First-principles data

According to PBE0-D3(BJ)//ωB97X-D3(BJ), the gas-phase electron-impact dissociative ionization PbOCl₂ + e⁻ → PbOCl⁺ (rearranged) + Cl + 2e⁻ (remark: not checked against measurements) has a thermochemical threshold energy at 0 K of 10.00 eV.

According to B2GP-PLYP-D3(BJ)//ωB97X-D3(BJ), the gas-phase dissociative ionization e⁻ + BCl(NMe2)2 → B(NMe2)2 + Cl⁺ + 2 e⁻ (remark: not checked against measurements) has a thermochemical threshold energy at 0 K of 18.04 eV.

At the PBE0-D3(BJ)//ωB97X-D3(BJ) level, the gas-phase dipolar dissociation e⁻ + MoH(CO) → MoH⁻ + CO⁺ + e⁻ (remark: not checked against measurements; a ground state's spin is unsure) shows a thermochemical threshold energy at 0 K of 14.61 eV.

According to ωB97M-V//ωB97X-D3(BJ), the dissociation of an isolated MoO₂Cl₂ molecule into MoO₂Cl and Cl⁻ upon capture of a free electron (remark: not checked against measurements) has a thermochemical threshold energy at 0 K of 0.52 eV.

According to PBE0-D3(BJ)//ωB97X-D3(BJ), the polar dissociation of an isolated CoCl(CO)₃ molecule to Co(CO)₃⁺ and Cl⁻ by electron impact (remark: not checked against measurements; a ground state's spin is unsure) has a thermochemical threshold energy at 0 K of 7.16 eV.

According to CCSD(T)//ωB97X-D3(BJ), electron-impact cracking of TiOBr₂ gas to TiBr₂⁺ + O + 2e⁻ (remark: not checked against measurements; some of this molecule's thresholds have a large triples correction) has a thermochemical threshold energy at 0 K of 14.82 eV.

According to ωB97M-V//ωB97X-D3(BJ), the gas-phase dissociative electron attachment e⁻ + LaCl3(OMe2) → LaCl2(OMe2) + Cl⁻ (remark: not checked against measurements) has a thermochemical threshold energy at 0 K of 2.06 eV.

According to r²SCAN-D4//ωB97X-D3(BJ), the gas-phase dissociative ionization e⁻ + CuH(acac) → Cu(acac)⁺ + H + 2 e⁻ (acac: acetylacetonato) (remark: not checked against measurements) has a thermochemical threshold energy at 0 K of 9.51 eV.

According to B2GP-PLYP-D3(BJ)//ωB97X-D3(BJ), the gas-phase dissociative electron attachment e⁻ + Nb(NtBu)(NEt2) → Nb(NtBu)⁻ + NEt2 (remark: not checked against measurements; a ground state's spin is unsure; spin-contaminated) has a thermochemical threshold energy at 0 K of 2.69 eV.

At the PBE0-D3(BJ)//ωB97X-D3(BJ) level, dissociative ionization of gaseous GeCl₂(NH₂) by electron impact to give GeCl₂ + NH₂⁺ + 2 e⁻ (remark: not checked against measurements) shows a thermochemical threshold energy at 0 K of 12.75 eV.

According to B2GP-PLYP-D3(BJ)//ωB97X-D3(BJ), the gas-phase dissociative electron attachment e⁻ + SiO(OH) → SiO⁻ + OH (remark: not checked against measurements) has a thermochemical threshold energy at 0 K of 2.55 eV.

At the r²SCAN-D4//ωB97X-D3(BJ) level, the gas-phase dissociative electron attachment e⁻ + RuCpCl(CO) → RuCp(CO) + Cl⁻ (remark: not checked against measurements) shows a thermochemical threshold energy at 0 K of 0.57 eV.

At the r²SCAN-D4//ωB97X-D3(BJ) level, the dissociation of an isolated SnCl₂(NH₃) molecule into SnCl(NH₃) and Cl⁻ upon capture of a free electron (remark: not checked against measurements) shows a thermochemical threshold energy at 0 K of 0.61 eV.

According to r²SCAN-D4//ωB97X-D3(BJ), the gas-phase dissociative electron attachment e⁻ + Zr(NEt2)4 → Zr(NEt2)3 + NEt2⁻ (remark: not checked against measurements) has a thermochemical threshold energy at 0 K of 2.86 eV.

At the CCSD(T)//ωB97X-D3(BJ) level, the gas-phase dissociative electron attachment e⁻ + SiF3(OEt) → SiF3⁻ + OEt (remark: not checked against measurements; a structure keeps a stray imaginary mode) shows a thermochemical threshold energy at 0 K of 3.11 eV.

At the PBE0-D3(BJ)//ωB97X-D3(BJ) level, the gas-phase dissociative ionization e⁻ + TaCl4(SMe) → TaCl3(SMe)⁺ + Cl + 2 e⁻ (remark: not checked against measurements) shows a thermochemical threshold energy at 0 K of 10.53 eV.